Calculated properties

formula; system; theory; remark; core-level Si 2p3/2 binding energy (from the vacuum level of the adsorbate-free surface, calibrated to one measured line) [eV]; core-level Si 2p3/2 binding-energy shift (relative to the substrate's own line) [eV]
bare β-Si₃N₄ (10-10) surface; "surface Si atom (bonded to 3 N, and to C of the adsorbate; 0.5 Å above the adsorbate-free surface's top heavy atom; one of 2 alike) beside reacted AlMe3 (split into CH3Al (on N) and 2 × CH3 (on Si)), coverage 0.76 per nm²"; HSE06 ΔSCF on r2SCAN+rVV10 geometries; "its lab check passed, but had no case like this; other products may be lower"; 107.58; 0.14
Si0.5Ge0.5(100)-(2×1), with one Cl on each dimer atom; "surface Si atom (bonded to 3 Ge, and to O of the adsorbate; 3.2 Å below the adsorbate-free surface's top heavy atom) beside reacted O2 (split into 2 × O (on Si)), coverage 0.82 per nm²"; HSE06 ΔSCF on r2SCAN+rVV10 geometries; "one random arrangement of the alloy; other products may be lower"; 106.11; 0.68